O6Pb2Zr (#136) was studied in DFT-HSE06, where its calculated minimum vertical gap between the valence and conduction bands equals 2.26 eV and its calculated fundamental gap including spin–orbit effects equals 2.30 eV.